Calculated properties

[HSE06] C (space group Fd-3m), O on C's site next to S on C's site, charge +1, spin 1/2, about Cs symmetry, nucleus: C with 4 C at 1.50 to 1.56 Å, 1.5 Å from the atom with the most spin: carbon-13 contact hyperfine coupling = -18.3 MHz, dipolar part of the ¹³C hyperfine interaction, (A∥ − A_iso)/2 = 0.77 MHz, atomic spin population (Voronoi partitioning) = -0.008 electrons, atomic s spin population ρs (PAW sphere) = -0.003 electrons, integrated p spin density inside the atomic PAW sphere = -0.016 electrons
[r2SCAN on HSE06 geometries] 4H-SiC (space group P63mc), Tc on Si's site, 4H polytype, charge 0, spin 1/2, on the quasi-cubic site of Si, about C1 symmetry, nucleus: C with 3 Si at 1.87 to 1.88 Å and 1 Tc at 2.04 Å, 2.04 Å from the atom with the most spin (remark: in a test radical the isotropic part was over 25% off the all-electron value): carbon-13 contact hyperfine coupling = -9.14 MHz, dipolar part of the ¹³C hyperfine interaction, (A∥ − A_iso)/2 = 1.81 MHz